## W5Ge3 (I4/mcm)
r²SCAN, from the Fermi surface results
mean plasma frequency: 3.28 eV